BaTeO₃ (space group #11) by r²SCAN (remark: doubtful: it includes the strain energy of another functional's geometry) -> formation energy -2.2 eV/atom
InBeAs (space group P63/mmc) by PET-MAD-S 1.6 (machine-learned potential) -> formation energy 0.0 eV/atom
Cd₂Li₂NAs (space group #160) by PBE (remark: doubtful: it includes the strain energy of another functional's geometry) -> formation energy -0.1 eV/atom
GeHf₂N₄ (space group #6) by PET-OMat-S+D3(BJ) (machine-learned potential) -> formation energy -1.1 eV/atom